Computed values

Task: estimate the r2SCAN+rVV10 result for a C atom (in C4H10AlO; bonded to 3 H and C, and to Cu of the surface) of reacted AlMe2(OiPr) (split into C4H10AlO (on Cu and O) and CH3 (on O)) on bare (111) face of Cu2O (surface coverage 0.81 nm⁻²) (remark: another termination may be more stable; the surface is metastable, as it has a lower form; includes a rearrangement of the slab; other products may be lower).
Answer: shortest C–H bond length 1.09 Å, maximum C–H bond length 1.12 Å, bond distance R(C–C) 1.54 Å, C(adsorbate)-Cu(surface) bond distance 2.20 Å and perpendicular height above the outermost heavy atom of the adsorbate-free substrate 1.6 Å